First-principles data

Q: What does r2SCAN give for monoclinic Au4Sr3BaSb4 [C2/m]?
A: The ⟨d⟩ from the Au site to its 3 NNs is 2.737 Å.